Simulation summary

PBEsol on HSE06 geometries predicts that the As_Si-C_i complex in Si-I (charge 0, spin 1/2, about Cs symmetry, nucleus: Si with 4 Si at 2.32 to 2.36 Å, 3.32 Å from the atom with the most spin, mean of 2 alike) (remark: sensitive to the k-mesh; the isotropic part lacks core polarization) has an isotropic ²⁹Si hyperfine parameter A_iso of -20.9 MHz and an axial component b of the ²⁹Si hyperfine tensor (A∥ = a + 2b) of -4.39 MHz.